Calculated properties

Q: What does DFT-r2SCAN give for a pair made of a vacancy on the Al sublattice and an O interstitial defect in Ru2Al3 in I4/mmm (Al(2a) vacancy) (remark: not checked against measurements; a lower pair with a displaced host atom isn't counted; only metastable, as the same atoms are lower as a pair)?
A: The formation energy relative to the most stable O site in the extreme Ru-rich limit, where a native defect has zero formation energy is 1.95 eV, the formation energy relative to the most stable O site in the extreme Al-rich limit, where a native defect has zero formation energy is 4.96 eV and the E_f − E_f,min for O sites at mid-range chemical potentials is 3.19 eV.

Task: estimate the ωB97X-D3(BJ) result for the gas-phase ligand-exchange reaction NiHCl + AlH3 → NiH2 + AlH2Cl.
Answer: length of the reacting Ni–Cl bond in the first reactant 2.12 Å, Mayer's bond order for the reacting nickel-chlorine bond in the first-listed reactant 0.98, first reactant's Hirshfeld charge on nickel 0.42 e, length of the aluminum–hydrogen bond that reacts in the second reactant 1.59 Å, MBO(Al–H) for the reacting bond in the second reactant 0.95 and aluminum partial charge in reactant 2 (Hirshfeld scheme) 0.49 e

Q: What does RPBE + harmonic transition-state theory on rescaled rev-vdW-DF2 geometries and vibrations give for nitrogen in-diffusion at the stepped Ru(10-15) surface (4.9 at./nm² of adsorbed N (5 per simulation cell), surface-to-subsurface migration of the weakest-bound atom between its most stable sites, final depth up to 2.15 Å, others as surface spectators) (remark: not checked against measurements; a lower route may have been missed)?
A: The decimal logarithm of the rate constant k in reciprocal seconds at 200 °C is -4.9, the decimal logarithm of the rate constant k in reciprocal seconds at 300 °C is -1.8 and the decimal logarithm of the rate constant k in reciprocal seconds at 400 °C is 0.4.

Task: estimate the HSE06 ΔSCF on r²SCAN geometries result for Sb-site O in GaSb (gallium antimonide) (charge +1, atom: Sb with 4 Ga at 2.60 to 2.68 Å, 5.0 Å from the defect) (remark: such values missed their lab check, which had only other elements; one k-point can split like atoms by about 0.3 eV).
Answer: Sb 3d core-electron binding energy shift (ΔCEBE) relative to the pristine lattice 0.28 eV

Q: What does r²SCAN+rVV10 give for a single Co adatom on Cu(100) with Ag in a quarter of its top layer (remark: the added element's arrangement is assumed)?
A: The adatom–Cu bond length (shortest) at the lowest-barrier diffusion transition state is 2.23 Å, the perpendicular height at the transition state for the most favourable hop, referenced to the clean surface's highest atom is 1.58 Å, the atoms-in-molecules (AIM) charge at the saddle point of the minimum-barrier hop is 0.17 e and the absolute Hirshfeld spin moment of the adatom at the saddle point of the easiest hop is 2.17 μB.

Task: estimate the DFT-PBEsol result for the band of the Sn-H stretch of SnH3 bonded to Ge (one mode per cell) at the reacting site after the step SnH4(g) → SnH3* + H* (at neighbouring atoms of two dimers in one row (bare Ge and bare Ge)) on (2×1) reconstruction of clean Si(001) (slab model with a cell area of 2.4 nm²) (remark: the product may have lower forms).
Answer: harmonic normal-mode frequency 1881 cm^-1

Q: What does r²SCAN + transition-state theory with a kT/h prefactor give for a vacant O site near the interface of Al-doped HfO2/SiO2 on Si(001) (0.8 Å into the amorphous SiO2 from interface 2, the first interface of SiO2 with HfO2, total charge 0, reaction: Si-Si + H2O → Si-OH + H-Si) (remark: one path at one site in one model; an end point may not be fully relaxed; not checked against measurements)?
A: The log10 of the forward rate constant (s⁻¹) from the ZPE-corrected barrier at 125 °C is -5.1, the log10 of the forward rate constant (s⁻¹) from the ZPE-corrected barrier at 400 °C is 2.5, the log10 of the ZPE-corrected reverse rate constant in s⁻¹ at 125 °C is -22.5 and the log10 of the ZPE-corrected reverse rate constant in s⁻¹ at 400 °C is -7.8.

Task: estimate the DFT-r2SCAN result for an O atom (neighbours In at 2.17 Å (which has 6 O), In at 2.18 Å (4 O), In at 2.21 Å (6 O), In at 2.25 Å (5 O); 2.41 Å from the defect) at an O vacancy (charge 0; the missing O was bonded to 4 In; nearest metals In at 1.9 Å, In at 1.9 Å, In at 2.3 Å, In at 2.4 Å and In at 3.8 Å) in amorphous indium-zinc oxide (5:1 In:Zn) (remark: not checked against measurements; a learned potential made the glass; it may ionize in a larger cell; with the core hole its sign may differ).
Answer: initial-state O 1s core-level shift (CLS) from the mean O binding energy in the defect-free film 0.62 eV and initial-state ΔBE(O 1s) vs. the same atom without the defect 0.41 eV

Task: estimate the HSE06 on r²SCAN geometries result for hexagonal SiC (4H, P6₃mc) with 3.0×10²¹ S atoms/cm³ occupying 6.25% of the C positions (ordered array of neutral impurities on hexagonal (h) sites, 4 nearest-neighbor Si, pure host's r2SCAN lattice, local symmetry 3m, spin-orbit coupling neglected) (remark: not checked against measurements; the structure may be peculiar to so small a cell; another form is close in energy, and other methods may prefer it; the conduction band edge is ill-defined).
Answer: energy of the lowest split conduction-band-edge level in the doped crystal relative to the undoped edge -2.944 eV, spectral weight of the lowest level formed by splitting of the conduction band edge Ec 12 %, ΔE of the second-lowest split CBM level (doped minus undoped) -0.289 eV, spectral weight carried by the second-lowest level arising from the conduction-band-edge splitting 16 %, doping-induced shift of the third-lowest sublevel of the split conduction band edge -0.134 eV and weight of the third-lowest level split from the CBM 40 %

Q: What does DFT-r2SCAN give for an O atom (bonded to 2 Ga and 1 Zn; 2.80 Å from the defect) at an O vacancy (charge 0; the missing O was bonded to 2 Ga and 1 Zn; nearest metals Ga at 1.6 Å, Ga at 1.6 Å, Zn at 2.3 Å, Ga at 2.9 Å and Ga at 3.2 Å) in amorphous Ga-Zn oxide (Ga:Zn = 5:1) (remark: not checked against measurements; a learned potential made the glass; with the core hole its sign may differ)?
A: The initial-state O 1s core-level shift (CLS) from the mean O binding energy in the defect-free film is 0.12 eV and the initial-state ΔBE(O 1s) vs. the same atom without the defect is 0.34 eV.

Task: estimate the G0W0@ωB97X-D3(BJ)//ωB97X-D3(BJ) result for gaseous Ir(OMe) (name: methoxoiridium) (remark: not checked against measurements).
Answer: vertical ionization energy from occupied level 13 (counted from the HOMO, degenerate levels as one) 15.4 eV, vertical ionization energy from occupied level 14 (counted from the HOMO, degenerate levels as one) 15.6 eV, vertical ionization energy from occupied level 15 (counted from the HOMO, degenerate levels as one) 16.0 eV, vertical ionization energy from occupied level 16 (counted from the HOMO, degenerate levels as one) 22.1 eV and vertical ionization energy from occupied level 17 (counted from the HOMO, degenerate levels as one) 30.5 eV

Q: What does HSE06 on r²SCAN geometries give for an O atom (bonded to 1 In and 2 Ga at 1.89 to 2.18 Å) in amorphous In-Ga-Zn oxide (In:Ga:Zn = 3:2:1) (defect-free, quenched sample 6) (remark: such values missed their lab check; a learned potential made the glass)?
A: The electric quadrupole coupling constant C_Q of the O-17 nucleus is 4.58 MHz.

Q: What does DFT-r2SCAN give for a Zn atom (with a share of the trapped electrons; neighbours O at 1.94, 2.00 and 2.03 Å; nearest metal Zn at 2.45 Å; 1.77 Å from the defect) at an O vacancy (charge 0; the missing O was bonded to 4 Zn; nearest metals Zn at 1.6 Å, Zn at 1.8 Å, Zn at 1.8 Å, Zn at 2.9 Å and Zn at 3.1 Å) in amorphous oxide with a metal composition of In:Ga:Zn = 1:3:6 (remark: such values missed their lab check; a learned potential made the glass)?
A: The ⁶⁷Zn NQCC (C_Q) is 18.9 MHz and the η (EFG) is 0.12.

Task: estimate the LAK on r²SCAN geometries result for an In atom (neighbours O at 2.18, 2.23, 2.24, 2.25 and 2.30 Å; H at 1.77 Å; nearest metal Zn at 2.96 Å; 1.77 Å from the defect) at interstitial H (charge -1; as H on metal; nearest metals In at 1.8 Å, In at 1.9 Å, In at 2.8 Å, Ga at 3.1 Å and In at 3.5 Å) in amorphous oxide with a metal composition of In:Ga:Zn = 5:1:6 (remark: such values missed their lab check, which had only other elements; a learned potential made the glass; usually not the lowest form at this charge; includes a lasting rearrangement of the glass).
Answer: nuclear quadrupole interaction constant C_Q(¹¹⁵In) -231 MHz and η (EFG) 0.43

Q: What does DFT-r2SCAN give for a Ga atom (bonded to 4 O; 3.15 Å from the defect) at an O vacancy (charge +2; the missing O was bonded to 3 Ga; nearest metals Ga at 1.9 Å, Ga at 1.9 Å, Ga at 2.0 Å, Ga at 3.1 Å and Ga at 3.2 Å) in amorphous Ga2O3 (remark: such values missed their lab check; a learned potential made the glass)?
A: The ⁷¹Ga quadrupole coupling constant (C_Q) is 13.7 MHz and the η (EFG) is 0.80.

Q: What does DFT-HSE06 give for Hf on Al's site next to Zn on Al's site in alpha-Al2O3 in R-3c (charge -1, spin 1/2, about C1 symmetry, nucleus: Al with 6 O at 1.81 to 2.00 Å, 3.27 Å from the atom with the most spin) (remark: the isotropic part lacks core polarization)?
A: The a_iso(²⁷Al) is 13.6 MHz and the b(²⁷Al) = (A∥ − A_iso)/2 is 0.69 MHz.

Q: What does RPBE//r²SCAN+rVV10 give for the reaction O-H* + SnEt4 → O-SnEt3* + C2H6 (first ligand exchange) on OH-terminated α-cristobalite SiO2(101) with 4.9 OH nm⁻² as single silanols (computational cell spanning 1.63 nm^2) (remark: not checked against measurements)?
A: The reactant adsorption energy (negative if bound) is 0.52 eV, the ΔE from infinitely separated reactants to infinitely separated products is -0.73 eV, the overall reaction energy at the most favourable site found (isolated reactants → isolated products) is -0.70 eV, the E(adsorbed products before desorption) − E(separated reactants) is -0.59 eV and the desorption energy of the gaseous byproduct is -0.14 eV.

Task: estimate the DFT-r2SCAN result for an O atom (bonded to 3 In at 2.05 to 2.12 Å) in amorphous indium-zinc oxide (2:1 In:Zn) (sample 3, generated by quenching, no defect introduced) (remark: such values missed their lab check; a learned potential made the glass).
Answer: electric quadrupole coupling constant C_Q of the O-17 nucleus 3.89 MHz and η (EFG) 0.85

Q: What does DFT-PBEsol give for layered hexagonal AlN co-doped with 16.7 cat% Zn and 16.7 cat% Zr, held flat (εxx = εyy = -3% referred to the wurtzite phase's (0001) plane, one SQS realization, Al32Zn8Zr8N48) (remark: not checked against measurements)?
A: The lattice parameter a is 3.128 Å and the lattice parameter c is 4.979 Å.

Task: estimate the LC-ωPBE-D3(BJ)/SMD//B3LYP-D4 result for the oxidation of the Si-C bond of Si(OSiH3)2(OH)-CH3, a molecular model of low-k SiOCH, by H2O2 with added F⁻ ion in aqueous solution (3 additional explicit water molecules, 1 M preassociated etchant, stepwise oxidation) (remark: this method missed its lab check).
Answer: Gibbs free energy of the reactant complex relative to the separated reactants at 25 °C 18.0 kJ/mol, free energy of the adduct intermediate relative to the isolated reactants at 25 °C 76.0 kJ/mol, free energy of the second transition state with respect to the isolated reactants, C–O bond making, Si–C bond breaking, O–O bond breaking and H transfer, 25 °C 188.2 kJ/mol and ΔGPC relative to isolated reactants (T = 25 °C) -325.6 kJ/mol

Q: What does DFT-HSE06 give for a Li interstitial defect in stibnite (antimony trisulfide) (remark: the carriers may be the host's own; a lower state may be missing; a further charge may be stable; this method missed its lab check)?
A: The single stable charge state of the dopant is 1 e.

Q: What does DFT-HSE06 give for a pair made of O-site N and Hf-site In in monoclinic hafnium oxide in P2_1/c (charge -1, spin 1/2, on the O site with 3 Hf at a mean 2.08 Å, about C1 symmetry, nucleus: O with 4 Hf at 2.14 to 2.26 Å, 2.99 Å from the atom with the most spin) (remark: this charge is never the stable one)?
A: The ¹⁷O isotropic hyperfine coupling constant is -4.82 MHz, the ¹⁷O anisotropic hfi parameter (A∥ − a)/2 is -2.24 MHz, the N↑ − N↓ in the atom's Voronoi cell is 0.014 electrons, the PAW-sphere s spin population of the atom is 0.001 electrons and the local p-channel spin population (PAW-sphere projection) is 0.010 electrons.

Q: What does ωB97M-V/SMD//B3LYP-D4 give for the intermediate in the aqueous cleavage of the Si-N bond of Si(NHSiH3)(OH)2-NHSiH3 (a cluster model of silicon nitride) by HF with H3PO4 (3 further explicit waters, etchant at 1 mol/L, its parts already together, associative path; at this point: adduct)?
A: The Si-N Wiberg bond order (bond to the leaving group) is 0.41, the IAO charge on the central Si atom is 1.84 e, the IAO partial charge of the leaving nitrogen atom is -0.94 e and the Si–F Wiberg index for the newly created bond is 0.50.

Q: What does DFT-r2SCAN give for an O atom (bonded to 2 In and 2 Zn at 2.03 to 2.32 Å) in amorphous oxide with a metal composition of In:Ga:Zn = 5:1:3 (sample 6, generated by quenching, no defect introduced) (remark: such values missed their lab check; a learned potential made the glass; the sign means little, as η is near 1)?
A: The electric quadrupole coupling constant C_Q of the O-17 nucleus is 2.24 MHz and the η (EFG) is 0.94.

Task: estimate the CCSD(T)//ωB97X-D3(BJ) result for ion-pair production in the gas phase (e + WFCl4 → WFCl3⁺ + Cl⁻ + e) (remark: not checked against measurements).
Answer: thermochemical reaction threshold ΔE(0 K) 7.71 eV

Q: What does PBEsol on HSE06 geometries give for an O vacancy (charge 0; 1.3 Å into the amorphous SiO2 from the interface; nearest its centre are O at 1.8 Å, Si at 2.6 Å and O at 2.6 Å) in a stack of amorphous SiO2 on β-Ga2O3(-201) (remark: atoms' shifts narrowly missed their lab check; one small model of the interface)?
A: The change in O 1s binding energy on introducing the defect (initial-state model, single atom, higher in value of 2 kinds of site 3.7 Å from the defect centre) is 0.12 eV, the defect-induced Si 2p core-level binding-energy shift without final-state effects, for an individual atom 3.9 Å from the defect centre is 0.02 eV, the defect-induced O 1s core-level binding-energy shift without final-state effects, for an individual atom 3.9 Å from the defect centre is 0.04 eV and the average initial-state Ga 2p BE shift due to the defect for 2 atoms 4.0 Å from its center is -0.04 eV.

Q: What does BEEF-vdW on rev-vdW-DF2 geometries give for an ordered monolayer of the amine C10H6F17N (R-NH2 → RNH2*, R = 1H,1H,2H,2H-perfluorodecyl) on bare θ-TaN(0001), ending in Ta (3.36 molecules per nm², 1 per cell) (remark: this kind of calculation missed its lab check; such changes were mostly too negative)?
A: The coating-induced work function change is -1.33 eV.

Task: estimate the r²SCAN ΔSCF on HSE06 geometries result for a Si atom (bonded to 4 N at 1.66 to 1.76 Å; 3.4 Å from the defect's centre; 3.3 Å into the amorphous Si3N4 from the interface at the N face (000-1) of Al0.25Ga0.75N) at an N vacancy (charge -1; 4.0 Å into the amorphous Si3N4 from the interface at the N face (000-1) of Al0.25Ga0.75N) in a stack of Si3N4 on the polar faces of Al0.25Ga0.75N (remark: atoms' shifts narrowly missed their lab check; one small model of the interface; a bond of the stack has broken; the frozen core made Si's shifts 12% too large in test molecules).
Answer: Si 2p core-level shift relative to the same atom in the defect-free structure -0.32 eV

Task: estimate the rev-vdW-DF2 result for an adlayer of CH on Ir(100) (1.19 nm² cell).
Answer: adsorbate formation energy averaged over the layer, 10.1 nm⁻², with chemical potentials set by CH4(g) and H2(g) 0.70 eV, adsorbate formation energy averaged over the layer, 11.8 nm⁻², with chemical potentials set by CH4(g) and H2(g) 0.88 eV and adsorbate formation energy averaged over the layer, 13.4 nm⁻², with chemical potentials set by CH4(g) and H2(g) 1.04 eV

Task: estimate the rev-vdW-DF2 result for the reaction AlCpI2* → AlI2* + (Cp)* on Al-terminated D023-ZrAl3(110) (remark: this method puts whole depositions too far uphill).
Answer: ΔEr (each adsorbed species calculated separately) -0.10 eV

Task: estimate the ωB97M-V/SMD//B3LYP-D4 result for Ge–O bond cleavage in Ge(OH)3-OSiH3 (a cluster model of SiGe oxide) by H3PO4 in aqueous solution (associative pathway, 2 additional explicit waters, etchant concentration 1 mol/L) (remark: this method missed its lab check; the change with temperature is unreliable).
Answer: Gibbs free energy barrier at 80 °C (largest rise from the reactants or any preceding minimum) 51.4 kJ/mol, log10 of the per-bond transition state theory rate in s⁻¹ at 80 °C in 1 M etchant 5.3, Gibbs free energy barrier at 160 °C (largest rise from the reactants or any preceding minimum) 68.4 kJ/mol and log10 of the per-bond transition state theory rate in s⁻¹ at 160 °C in 1 M etchant 4.7

Task: estimate the r²SCAN+rVV10 result for polar o-ZrO2 co-doped on the cation sublattice with Zn (6.25%) and W (6.25%) (no applied stress, Zr28Zn2W2O64 quasirandom supercell (one configuration), homogeneous reversal via polar-spacer layer interchange).
Answer: mean anion travel with respect to the cation sublattice 0.552 Å and average dynamical charge per anion along the switching path -1.99 e